Computed values

Mg4ZnO5 in C2/m | HSE06 hybrid DFT | computed band gap Eg: 5.46 eV
MgGa2SiN4 in I-42m, No. 121 | HSE06 hybrid DFT | computed band gap Eg: 4.20 eV
BaCdF4 in I41/amd | HSE06 hybrid DFT | computed band gap Eg: 6.31 eV
Ba2CuScO4 in P4/mmm, No. 123 | HSE06 hybrid DFT | computed band gap Eg: 3.45 eV